Computed values

junction between CdS0.0625Se0.9375 and Zn0.25Cd0.75S0.375Te0.625 on a (001) GaSb substrate / HSE06+SOC / CBO (Zn0.25Cd0.75S0.375Te0.625 − CdS0.0625Se0.9375): 0.431 eV / VBO (CdS0.0625Se0.9375 − Zn0.25Cd0.75S0.375Te0.625): -0.536 eV / calculated energy gap of CdS0.0625Se0.9375: 1.412 eV / calculated energy gap of Zn0.25Cd0.75S0.375Te0.625: 1.307 eV
junction between In0.125Al0.875As0.625P0.375 and GaAs on a (001) GaAs substrate / HSE06+SOC / CBO (GaAs − In0.125Al0.875As0.625P0.375): -0.040 eV / VBO (In0.125Al0.875As0.625P0.375 − GaAs): -0.638 eV / calculated energy gap of In0.125Al0.875As0.625P0.375: 1.982 eV / calculated energy gap of GaAs: 1.304 eV
junction between GaAs and In0.3125Al0.6875P on a (001) GaAs substrate / HSE06+SOC / CBO (In0.3125Al0.6875P − GaAs): -0.005 eV / VBO (GaAs − In0.3125Al0.6875P): 0.787 eV / calculated energy gap of GaAs: 1.304 eV / calculated energy gap of In0.3125Al0.6875P: 2.087 eV
junction between CdS0.125Te0.875 and Zn0.25Cd0.6875Mg0.0625Te on a (001) CdS0.125Te0.875 substrate / HSE06+SOC / CBO (Zn0.25Cd0.6875Mg0.0625Te − CdS0.125Te0.875): 0.313 eV / VBO (CdS0.125Te0.875 − Zn0.25Cd0.6875Mg0.0625Te): -0.018 eV / calculated energy gap of CdS0.125Te0.875: 1.146 eV / calculated energy gap of Zn0.25Cd0.6875Mg0.0625Te: 1.441 eV